First-principles data

We ran DFT-r2SCAN on trigonal CaSnTeO6 (P312) and found that its lattice contribution to the thermal conductivity along a at 300 K (Boltzmann transport, r2SCAN functional) is 12.55 W m⁻¹ K⁻¹, its lattice thermal cond. κ_latt ∥ b (T = 300 K, r2SCAN, Boltzmann eq.) is 12.55 W m⁻¹ K⁻¹, its lattice thermal conductivity along the c axis at 300 K (BTE, r2SCAN) is 5.20 W m⁻¹ K⁻¹, its phonon MFP at 50% of cumulative κL at 300 K from the Boltzmann transport equation with r2SCAN is 41.3 nm, its isotope-pure κph at T = 300 K, averaged over directions (BTE, r2SCAN) is 10.35 W m⁻¹ K⁻¹ and its four-phonon contribution to the total scattering rate of heat-carrying phonons at 300 K (BTE, r2SCAN) is 3.7 %.
We ran DFT-r2SCAN on rhombohedral lanthanum hafnium nitride LaHf3N4 (R-3m) and found that its crystallographic density Dx is 11.73 g/cm^3, its decomposition energy ΔEd (compound minus competing phases) is 21 meV per atom, its cohesion energy is 7.11 eV/atom and its Fermi-level density of states is 0.25 per eV per atom.
When the (100) cubic thorium ruthenium carbide ThRu3C surface (Pm-3m) is calculated with DFT-r2SCAN, the specific surface energy is 2.2 J m-2.
When ThO2 (Fm-3m) is calculated with DFT-HSE06, the static dielectric constant is 20. Experimentally, it has a static permittivity of 18.9 (298 K, at 300 kHz).
When rhombohedral ordered ZnTe0.25S0.75 (R3m) (temperature: 300, grain: 20, mass of: Zn, mass: 112.4) is calculated with Boltzmann equation in r2SCAN+rVV10, with Zn's mass set to 112.4, the κl,avg (300 K, BTE, r2SCAN, mass of one element modified) is 11.08 W m⁻¹ K⁻¹, the lattice thermal conductivity along the most conductive direction at 300 K (BTE, r2SCAN, atomic mass of one element changed) is 11.85 W m⁻¹ K⁻¹, the lattice thermal conductivity along the least conductive direction at 300 K (BTE, r2SCAN, one element's atomic mass modified) is 9.54 W m⁻¹ K⁻¹, the lattice thermal conductivity anisotropy κ_max/κ_min at 300 K with one element's mass changed (BTE, r2SCAN) is 1.24, the r2SCAN BTE isotope-pure κph at T = 300 K, averaged over directions, with one element assigned a different mass is 11.73 W m⁻¹ K⁻¹ and the r²SCAN BTE mode-averaged phonon linewidth normalized by frequency at 300 K with mass substitution on one element is 1.00 %.
We ran r2SCANh on monoclinic strontium magnesium aluminum nitride SrMg2Al2N4 (Cm) and found that its static dielectric constant is 13.
We ran DFT-HSE06 on AlGe2Sb (I-42d) and found that its calculated band gap is 0.8 eV.
When the (01-18) rhombohedral Hf4BN3 surface (R-3m) is calculated with DFT-r2SCAN, the specific surface energy is 1.6 J m-2.
We ran DFT-HSE06 on LiNbO3-type LiTaO3 and found that its calculated smallest direct gap is 5.49 eV. As measured, LiTaO3 (R3c) has a smallest direct gap of 4.9 eV (298 K).
We ran Boltzmann equation in PET-OMat, on a structure that the potential relaxed and DFT didn't on monoclinic lithium manganese oxide LiMnO2 (C2/m) (temperature: 300) and found that its avg. phonon linewidth/frequency (300 K, BTE, ML potential) is 18.31 %.
We ran HSE06+D3 on trigonal magnesium gallium sulfide Mg2Ga2S5 (P-3m1) (temperature: 300) and found that its highest principal lattice thermal conductivity at 300 K from the Peierls–Boltzmann equation with the HSE06 hybrid functional is 16.20 W m⁻¹ K⁻¹, its orientation-averaged phonon thermal conductivity at 300 K excluding phonon-isotope scattering (BTE with the HSE06 hybrid functional) is 11.89 W m⁻¹ K⁻¹, its relative weight of the four-phonon channel in the scattering of phonons that carry heat, from HSE06-based Boltzmann transport at 300 K is 7.3 %, its Λ50 at 300 K (phonon BTE, HSE06) is 48.5 nm, its a-axis lattice thermal conductivity at 300 K (BTE, HSE06) is 16.20 W m⁻¹ K⁻¹ and its HSE06 phonon thermal conductivity in the b direction at 300 K from Boltzmann transport theory is 16.20 W m⁻¹ K⁻¹.
When triclinic TaSb3O7 (P1) is calculated with a fit to the RPA's screening (on r2SCAN's bands), the range-separation parameter is 1.32 Å⁻¹.
We ran DFT-r2SCAN on tetragonal intermetallic Zr3In2Al (P4/mmm) and found that its 300 K resistivity of 8-nm-wide square nanowires from r2SCAN, corrected for spin-orbit interaction where applicable is 20.0 μΩ-cm, its Drude relaxation time at 300 K (r2SCAN, with any spin-orbit correction) is 12.2 fs, its ρph(77 K) from Ziman's formula (r2SCAN, with any SOC correction) is 2.95 μΩ-cm, its plasma energy ħω_p calculated with r2SCAN, including any SOC shift is 4.61 eV, its relative increase in electron-phonon resistivity with temperature at 300 K in r²SCAN (spin-orbit correction included, if any) is 0.362 % per K and its ratio of worst-direction to best-direction resistivity in r2SCAN, after any SOC correction is 3.79.
When triclinic yttrium nickel manganese oxide Y4NiMn3O12 (P-1) is calculated with DFT-r2SCAN, the magnetization M is 0.7 Bohr magnetons per atom.
When tetragonal manganese platinum oxide MnPtO4 (I41md) is calculated with DFT-r2SCAN, the V/N is 10 Å3/atom.
We ran DFT-r2SCAN on cubic palladium copper telluride Pd6CuTe (Fm-3m) and found that its rigidity modulus is 28 GPa and its Young's modulus is 78 GPa.
We ran AMSET without the carriers' screening of phonons (r2SCAN's bands fitted to HSE06's, with spin-orbit coupling) on orthorhombic ZnGaON (Pmc21) and found that its hole mobility at 300 K (AMSET) is 38 cm² V⁻¹ s⁻¹, its maximum p-type power factor at 300 K from AMSET is 7.5 μW/(cm K²), its AMSET-predicted Seebeck coefficient α at nh = 10¹⁹ cm⁻³ and T = 300 K is 380 uV/K, its dimensionless figure of merit at 300 K, optimized over hole concentration, for an assumed phonon thermal conductivity is 0.21, its μh (AMSET, 300 K, second-best axis) is 14 cm² V⁻¹ s⁻¹ and its intrinsic hole–polar-phonon scattering rate at 300 K is 32.3 per ps.
We ran optB86b-vdW on monoclinic zirconium molybdenum oxide ZrMo2O8 (C2/m) and found that its magnetization M is 0.0 Bohr magnetons per atom.
When L10 MnGa (P4/mmm) is calculated with DFT-r2SCAN, the hyperbolic window width ΔE is 0.00 eV, the chroma √(a*² + b*²) is 2, the lightness L* is 74, the a* (CIE 1976 L*a*b*) is 2, the CIE 1976 colour parameter b* is 0.0 and the lowest principal plasma energy is 3.20 eV.
When orthorhombic strontium zinc oxide SrZn2O3 (Cmc21) is calculated with r2SCAN, harmonic, the r2SCAN frequency of the lowest optical mode at Γ (negative values denote imaginary frequencies) is 80 cm-1, the largest vibrational wavenumber at the Brillouin-zone centre (r2SCAN, LO shift omitted) is 571 cm-1, the softest cell-doubling zone-boundary phonon in r2SCAN (imaginary frequencies given as negative) is 15 cm-1, the largest imaginary phonon frequency (r2SCAN, given as negative, 0 if none) is 0 cm-1, the max. phonon freq. (r2SCAN) is 579 cm-1 and the r²SCAN mean phonon frequency is 286 cm-1.
When monoclinic Li4Co3Sn3Nb2O16 (Cm) is calculated with r2SCAN+U, the magnetization M is 0.0 Bohr magnetons per atom.
When monoclinic holmium scandium sulfide Ho3Sc2S7 (Cm) is calculated with DFT-r2SCAN (remark: 4f levels left out), the calculated band gap is 0.0 eV.
When the (021) surface of LiVN2 (Pna21) is calculated with DFT-r2SCAN (remark: may be polar), the specific surface energy is 1.7 J m-2.
We ran DFT-HSE06 on ZnGeAsP (I212121) and found that its calculated band gap is 1.6 eV.